HSE predicts that ScCu₅ (space group P6/mmm, hexagonal) has a density of electronic states g(E) within roughly 0.4 eV on either side of the Fermi level of 0.406 states/eV per atom. r²SCAN gives a neutral V_S center (site 1 of 2) in Zr₂InS₄ (space group P2/m, monoclinic) (28-site supercell) a density of electronic states g(E) within roughly 0.4 eV on either side of the Fermi level of 0.400 states/eV per atom. WC gives NiAs-type SnCu a density of electronic states g(E) within roughly 0.4 eV on either side of the Fermi level of 0.338 states/eV per atom. r2SCAN+D3(BJ) gives a Sb_Nb center (3-fold site) in Nb₂W₂S₇Te (space group P3m1, trigonal) (doped with 25% antimony) a density of electronic states g(E) within roughly 0.4 eV on either side of the Fermi level of 0.367 states/eV per atom. BEEF-vdW predicts that MnCoSi₂ (space group C2/m, monoclinic) has a density of electronic states g(E) within roughly 0.4 eV on either side of the Fermi level of 0.398 states/eV per atom. r²SCAN predicts that Ga substituting for Pt (site 3 of 5) in RuPt12Pd3 (space group P4/mmm) (1 in 24) has a density of electronic states g(E) within roughly 0.4 eV on either side of the Fermi level of 1.313 states/eV per atom. TM predicts that a Mo_Ta center (12-fold site) in Ta₃B₄ (space group Immm, orthorhombic) (1 of 15 replaced) has a density of electronic states g(E) within roughly 0.4 eV on either side of the Fermi level of 0.287 states/eV per atom. r²SCAN gives a P_S center in YPd₃S₄ (space group Pm-3n, cubic) (1 of 16 replaced) a density of electronic states g(E) within roughly 0.4 eV on either side of the Fermi level of 0.259 states/eV per atom.